DFT results

Within revTPSS, Ag$_{4}$PdNiSn$_{2}$ (Pm, monoclinic) ((001) plane strained biaxially by +2%, remaining dimensions unchanged) is found to have a density of electronic states g(E) within roughly 0.2 eV on either side of the Fermi level of 0.420 states/eV per atom. Within LDA, AgIn (P4/mmm, tetragonal) (biaxially strained by +1% in the (100) plane) is found to have a density of electronic states g(E) within roughly 0.2 eV on either side of the Fermi level of 0.332 states/eV per atom and a ⟨v$_{F}$⟩ of 11.93 10⁵ m/s.